Simulation summary

Formula & Case & Functional & Remark & Energy change on moving the atom from the ninth layer to the top layer [eV] & ΔE$_{seg}$ (L9 → L3, trough site between dimer rows), <0 favourable [eV] & Segregation energy from the ninth to the third atomic layer (under a dimer row), negative if favourable [eV] \\
\hline
H-terminated 3C-SiC(001)-(2×1) & neutral Ge atom on Si's site, 1.52 nm² supercell & r2SCAN+rVV10 & this method missed its lab check & -0.63 & -0.02 & 0.01 \\